DFT results

K4HgP2 (R-3m), neutral point defect V_Hg, cell size N_atoms = 28 by PBE => net spin magnetic moment per cell 2 μB
ordered W0.5Mo0.5Se2 (P-6m2), point defect Re_Mo, 1-in-4 replacement by PBE+D3(BJ) (remark: doubtful) => net spin magnetic moment per cell 0.245 μB, highest spin magnetic moment among all atomic sites 0.085 μB
GaAl5As6 (Pmm2), neutral point defect V_As (site 2 of 4), cell size N_atoms = 24 by PBE (remark: doubtful) => net spin magnetic moment per cell 0.224 μB, highest spin magnetic moment among all atomic sites 0.025 μB
Na5MnO4 (Pmn21), N substituting for O (site 1 of 3), 12.5% N by TPSS => net spin magnetic moment per cell 7 μB, highest spin magnetic moment among all atomic sites 3.425 μB